Computed values

We ran DFT (PBE) on orthorhombic ordered In₀.₇₅Al₀.₂₅P₀.₇₅As₀.₂₅ (Amm2, no. 38) and found that its DOS near EF (about ±0.2 eV) is 0.516 states/eV per atom. When a two-dimensional structure of ZnSiTe₃ is calculated with revPBE, the DOS near EF (about ±0.2 eV) is 0.353 states/eV per atom. When rhombohedral AsAlO₃ (R3m, no. 160) (at p = 1.5 GPa) is calculated with HSE06@PBE, the calculated minimum direct band gap is 5.739 eV. When FeMnCuNi (Pmmm) (on the lattice of FeMnPdNi) is calculated with PW91, the DOS near EF (about ±0.2 eV) is 1.065 states/eV per atom, the average vF is 2.781 10⁵ m/s, the spin polarization near EF is -67.95 % and the maximum spin magnetic moment on a single atom is 3.403 Bohr magnetons.